When the ligand transfer F* + SiH4 → H* + SiH3F, which hands H to a top Hf atom (originally bonded to 5 F and 3 O) on surface-fluorinated monoclinic HfO2(-111) (F coverage: 18.3 atoms/nm²) (1.31 nm² surface cell) is calculated with r2SCAN+rVV10 (remark: the starting site has a lower form; the surface is metastable, as it has a lower form), the Bader charge on the reacting Hf atom in the transition state is 2.74 e, the Bader charge on the reacting F atom in the transition state is -0.82 e, the Bader charge on the reacting Si atom in the transition state is 2.89 e and the Bader charge on the reacting H atom in the transition state is -0.60 e.